compound & symmetry & functional & result \\
\hline
Cu$_5$Zn$_4$Al & P4/mmm & r2SCAN & bandwidth of hyperbolic dispersion 0.00 eV; interband ε$_2$ averaged over 800–2500 nm 17 \\
W2C & P-31m & r2SCAN & L* value 77; a* coordinate in CIELAB color space 0.00; CIELAB yellow-blue coordinate b* 1; metric chroma C*$_{ab}$ 1 \\
MgZn$_2$Mn$_3$O$_8$ & P1 & r2SCAN+U & largest local spin moment inside an integration sphere 3.36 μ_B \\
Cs$_2$KCa$_2$Br$_7$ & I4/mmm & r2SCAN+rVV10 & m$_e$* 0.39 m_e \\
Zr2SnSb2 & P4/mbm & r2SCAN & wavelength of the reflectance dip 540 nm; reflectance at the dip 46 % \\
ScTaAl$_2$ & Pmmm & r2SCAN & magnitude of the Sc spin magnetic moment with spin-orbit coupling 0.25 μ_B \\
Ti$_3$W$_3$B$_4$ & Amm2 & r2SCAN & volume-specific absorption cross-section σ$_{abs}$/V of a small sphere in H₂O (400–700 nm) 11 μm²/μm³; volume-specific absorption cross-section σ$_{abs}$/V of a small sphere in H₂O (700–1350 nm) 4.5 μm²/μm³ \\
skutterudite Co2Ge3Te3 & R-3 & r2SCAN & m$_e$* in the ab plane 1.5 m_e; effective mass of electrons along the crystallographic c axis 1.6 m_e \\